Computed values

| crystal | case | functional | remark | result |
|---|---|---|---|---|
| wurtzite AlN alloyed with Y at 33.3% of the cation sites | (0001) thin film under +1% biaxial strain, one quasirandom Al32Y16N48 supercell, monodomain state | r²SCAN+rVV10 | not checked against measurements | elastic constant C11 250 GPa; elastic constant C12 128 GPa; elastic constant C13 117 GPa; elastic constant C33 218 GPa; elastic constant C44 83 GPa |
| polar Pca2₁ phase of HfO2 with 6.25 cat.% Sc and F on 3.12% of anion sites | cell and ions relaxed to zero stress, single Hf30Sc2O62F2 SQS cell, single-domain state, 1 along the long axis, 3 along P measured from the fluorite phase | LDA | not checked against measurements | elastic constant C11 422 GPa; elastic constant C22 409 GPa; elastic constant C33 400 GPa; elastic constant C23 139 GPa; elastic constant C13 131 GPa; elastic constant C12 168 GPa |
| wurtzite Ga0.75Sc0.25N alloyed with Lu at 12.5% of the cation sites | cell and ions relaxed to zero stress, one Ga30Sc12Lu6N48 SQS cell, single ferroelectric domain | PBEsol | not checked against measurements | elastic constant C11 256 GPa; elastic constant C12 138 GPa; elastic constant C13 120 GPa; elastic constant C33 186 GPa; elastic constant C44 73 GPa |
| wurtzite Al0.75Sc0.25N with Hf on 8.33% of the cation sites and C on 8.33% of the anion sites | cell and ions relaxed to zero stress, one Al32Sc12Hf4C4N44 SQS cell, single ferroelectric domain | r2SCAN | not checked against measurements | elastic constant C11 309 GPa; elastic constant C12 153 GPa; elastic constant C13 127 GPa; elastic constant C33 230 GPa; elastic constant C44 108 GPa |